Computed values

formula; space group; case; theory; remark; enthalpy of formation [eV per atom]
ordered ZnS₀.₄Se₀.₄Te₀.₂; P1̄; -; PET-OMAD-S (machine-learned potential); -; -0.4
Hf5Se4; I4/m; -; vdW-DF2; -; -0.8
AlIrLi₂; I4/mmm; -; r2SCAN; -; -0.4
ZnGeSe; P3m1; -; LDA; -; 0.0
AgPtIn₃; P2/m; -; r2SCAN; -; -0.3
ordered Mg₀.₂Zn₀.₈S₀.₂Se₀.₈; R3m; -; vdW-DF2; doubtful: it includes the strain energy of another functional's geometry; -0.9
Ta₄VMn₅; P4/mmm; -; LDA; doubtful: it includes the strain energy of another functional's geometry; -0.2
SrAu₄Sn; F4̄3m; -; PET-OMat-S (machine-learned potential); -; -0.4
Mn₄Ir₂Co; R3̄m; -; r2SCAN; -; -0.1
ordered Hf₀.₅Zr₀.₅RuN₂; P3m1; -; HSE06+D3(BJ); doubtful: it includes the strain energy of another functional's geometry; -0.6
In₃BN₄; P6̄m2; -; PET-OMAD-S (machine-learned potential); -; 0.5
Fe₇Cu; Fm3̄m; -; r2SCAN+rVV10; -; 0.1
Sb₆MoO₁₂; R3̄; -; PBEsol; -; -1.5
LiAgInTaTe₄; P222; -; GAM; doubtful: it includes the strain energy of another functional's geometry; 0.0
Hf3Zr2WN6; P3m1; -; r2SCAN; -; -1.5
Cs2SnF6; Fm-3m; -; PBEsol; -; -2.8
SrRuTeO6; P-31m; -; N12; -; -1.4
MgY₂Zn₂Cd₂; P1̄; P1̄ configuration, 43% heteroatomic pairs; PBEsol; -; -0.3
Nb₃VO₈; Pmmm; -; r2SCAN; -; -2.8
Mg₂SiS₄; P3̄m1; -; PBEsol; -; -1.1
CrPt7; Fm-3m; -; PET-OMat-S (machine-learned potential); -; -0.1
WSBr₂I₂; P1; -; LDA; doubtful: it includes the strain energy of another functional's geometry; -0.6
TiMoS2Te2; P-6m2; -; LDA; -; -0.8
YInOS₂; P4/nmm; -; optB88-vdW; -; -2.1
SrLuF₅; C2/c; -; BLYP; doubtful: it includes the strain energy of another functional's geometry; -4.2
VIrCoSn; F4̄3m; -; PBEsol; -; -0.1
Sr₂CN₂H₂; P3̄m1; -; PBEsol; -; -0.8
Mn₂FeGaN; P4/mmm; -; PET-OMat-S (machine-learned potential); doubtful: it relaxed to a cell whose proportions differ from the given one's by over 8%; -0.3
GdAu₂Li; Fm3̄m; -; r2SCAN; -; -0.7
In₂Sb₂B₃N₇; Imm2; -; PET-OMat-S (machine-learned potential); -; 0.2
IrNi₂Si₄; R3̄m; -; PBEsol; -; -0.5
ordered Ba₀.₅Ca₀.₅Mn₂Sb₂; Pm; -; HSE06; doubtful: it includes the strain energy of another functional's geometry; -0.2